Compound; Case; Functional; Remark; net number of Mo atoms deposited per unit area per cycle at 100 °C [atoms/nm²]; net number of Si atoms deposited per unit area per cycle at 100 °C [atoms/nm²]; net number of Mo atoms deposited per unit area per cycle at 200 °C [atoms/nm²]; net number of Si atoms deposited per unit area per cycle at 200 °C [atoms/nm²]; net number of Mo atoms deposited per unit area per cycle at 300 °C [atoms/nm²]; net number of Si atoms deposited per unit area per cycle at 300 °C [atoms/nm²]
thermal Mo(C6H6)2–SiH3Cl ALD cycle for MoSi2 on the Mo/Si-terminated (110) face of tetragonal MoSi2; doses: 10 Pa for 2 s then 100 Pa for 10 s, with 5 s purges; a mean-field microkinetic model on RPBE//rev-vdW-DF2 (worse than guessing on published processes); "this model missed its lab check; the model has no sink for the precursor's carbon, so any that stays limits growth; no growth of MoSi2; that may be false, as this functional puts deposition too far uphill"; 0.00; 0.00; 0.00; 0.00; 0.00; 0.00